Calculated properties

Q: What does r2SCAN give for Ta substituting for Si at the coincidence interface of Si-terminated CoSi2(111) with Ta-terminated WC-type TaN(0001) (solute on an Si site 2.4 Å from the interface, one per 0.86 nm², 7:12 cell match, 10.9° rotation, TaN strain -2.2% and -2.2%) (remark: not checked against measurements; an idealized interface, with no sites tried inside the TaN)?
A: The E_seg vs. substitutional solute in bulk CoSi2 (E_seg < 0: segregation favored) is -0.54 eV.

Task: estimate the rev-vdW-DF2 result for the reaction Ir(acac)(CO)2* → Ir(CH3C(O)CC(CH3)O)(CO)2* + H* on Ir(211) precovered with 1.6 acac per nm² (1.82 nm² cell, acac: acetylacetonate) (remark: the layer has a lower arrangement that the search missed; the layer rearranges into a higher form than its reference, and a lower one may exist; the search may have missed a lower arrangement of the layer).
Answer: d(C–H) at the transition state for the bond being cleaved 1.58 Å, magnitude of the imaginary vibrational wavenumber at the saddle point, slab kept rigid 761 cm^-1, transition-state net Bader charge of the adsorbate -0.48 e and zero-point energy correction to the forward activation energy -0.16 eV

Q: What does RPBE//rev-vdW-DF2 give for HCOOH* decomposition to HCOO* + H* over Rh(211) in the presence of coadsorbed ethylcyclopentadienyl (EtCp) at 1.7 nm⁻² (in-plane cell area 1.78 nm²) (remark: not checked against measurements)?
A: The ΔE_rxn (species adsorbed separately) is -0.91 eV.

Q: What does HSE06 + one-dimensional multiphonon theory give for F at the O position complexed with Lu at the Hf position in monoclinic hafnia [P2_1/c] (O sublattice position coordinated by 3 Hf atoms, mean separation 2.08 Å, total spin magnetization 1 μB (charge state +1), 0 μB (charge state 0)) (remark: the host also self-traps holes; from an extrapolated curve; such values missed their lab check badly, and real capture can be far faster)?
A: The direct MPE hole capture cross section at 300 K (initial charge 0) is 3.1e-16 cm², the direct MPE hole capture cross section at 150 K (initial charge 0) is 2.1e-17 cm², the direct MPE hole capture cross section at 450 K (initial charge 0) is 1.1e-15 cm², the hole trapping coefficient at 300 K via direct multiphonon emission, trap charge state 0 prior to capture is 2.1e-09 cm³/s and the apparent activation energy Eσ for hole capture at charge 0, from the cross-section near 300 K is 0.09 eV.

Q: What does r2SCAN ΔSCF give for an In atom (with a share of the trapped electrons; neighbours O at 2.12, 2.12 and 2.18 Å; nearest metal In at 2.85 Å; 3.11 Å from the defect) at interstitial H (charge -1; as a hydroxyl; nearest metals Zn at 2.4 Å, In at 2.5 Å, Zn at 2.6 Å, In at 2.8 Å and In at 3.1 Å) in amorphous indium-zinc oxide (2:1 In:Zn) (remark: not checked against measurements; a learned potential made the glass; metals trap two of the electrons, and in HSE06 such forms are almost never as stable as charge +1; includes a lasting rearrangement of the glass; without the cell's charged background, about 0.2 eV higher per unit of positive charge)?
A: The In 3d BE shift vs. mean In BE of the defect-free film is 0.02 eV.

Task: estimate the harmonic transition-state theory on rev-vdW-DF2 result for the reaction Al(CH3)2Cl* → Al(CH3)2* + Cl* on Al/Ni-terminated NiAl(110) precovered with 22.4 Ni per nm² (0.94 nm² cell) (remark: this method missed its lab check on clean surfaces' barriers; the surface itself rearranges; the layer rearranges into a higher form than its reference, and a lower one may exist).
Answer: log10 of the reactive sticking probability at 300 °C 0.0

Task: estimate the r2SCAN result for Bi at the Mo position in molybdenum monocarbide [P-6m2] (remark: not checked against measurements).
Answer: Bi impurity formation energy, referenced to bulk Bi and bulk Mo 7.82 eV

Task: estimate the PBEsol ΔSCF on r2SCAN+rVV10 geometries result for an N atom (in C9H16HfN2; bonded to 2 C and Hf; accepting an H bond from O) of the adsorbed product of the step O-Hf(C5H5)(NMe2)2* + H → O-Hf(C5H5)(NMe2)(NMeCH2)* + H2 (earlier: HfCp(NMe2)3 binds at O-H and loses NMe2 as HNMe2) on α-cristobalite SiO2(101) surface with 4.9 single silanol groups per nm² (at a coverage of 0.61/nm²) (remark: not checked against measurements; the product may have lower forms).
Answer: core-level N 1s binding-energy shift relative to N bonded to 2 C and Hf in gaseous HfCp(NMe2)3, a mean over 3 such atoms 0.60 eV